According to DFT-r2SCAN, tetragonal Al4AuBa2Ge3 in P-4m2 has a wavelength (dip in reflectance) of 620 nm and a reflectance (dip in reflectance) of 53 %.
At the DFT-r2SCAN level, Ca2MgNi2 in C2/c shows a wavelength (dip in reflectance) of 440 nm and a reflectance (dip in reflectance) of 55 %.
According to DFT-r2SCAN, tetragonal InZnMg2 in I4/mmm has a wavelength (dip in reflectance) of 720 nm and a reflectance (dip in reflectance) of 72 %.
According to DFT-r2SCAN, cubic ZnMgCaSr in F-43m has a wavelength (dip in reflectance) of 690 nm and a reflectance (dip in reflectance) of 55 %.
According to DFT-r2SCAN, Ti3Rh4Au in R-3m has a wavelength (dip in reflectance) of 640 nm and a reflectance (dip in reflectance) of 49 %.
At the DFT-r2SCAN level, Hf6Rh5Zn in Immm shows a wavelength (dip in reflectance) of 480 nm and a reflectance (dip in reflectance) of 34 %.
According to DFT-r2SCAN, La3RhGa3Si2 in P-62m has a wavelength (dip in reflectance) of 460 nm and a reflectance (dip in reflectance) of 51 %.
At the r²SCAN+rVV10 level, monoclinic IrCa2Sb2 in C2/m shows a wavelength (dip in reflectance) of 630 nm and a reflectance (dip in reflectance) of 36 %.
At the DFT-r2SCAN level, tetragonal AgIr4Y5 in P4/mmm shows a wavelength (dip in reflectance) of 400 nm and a reflectance (dip in reflectance) of 32 %.
According to DFT-r2SCAN, hexagonal In3Pt2La3 in P-62m has a wavelength (dip in reflectance) of 430 nm and a reflectance (dip in reflectance) of 40 %.
At the DFT-r2SCAN level, cubic Ni2Ti4C in Fd-3m shows a wavelength (dip in reflectance) of 650 nm and a reflectance (dip in reflectance) of 44 %.
According to DFT-r2SCAN, monoclinic ScYSr2S4 in P2/m has a wavelength (dip in reflectance) of 490 nm and a reflectance (dip in reflectance) of 4 %.
According to DFT-r2SCAN, cubic InZnCa2 in Fm-3m has a wavelength (dip in reflectance) of 560 nm and a reflectance (dip in reflectance) of 49 %.
At the DFT-r2SCAN level, hexagonal Zn5Ca in P6/mmm shows a wavelength (dip in reflectance) of 470 nm and a reflectance (dip in reflectance) of 61 %.
At the DFT-r2SCAN level, tetragonal Ga2Pd2Y in I4/mmm shows a wavelength (dip in reflectance) of 440 nm and a reflectance (dip in reflectance) of 39 %.
According to DFT-r2SCAN, cubic PdRuYLa in F-43m has a wavelength (dip in reflectance) of 400 nm and a reflectance (dip in reflectance) of 44 %.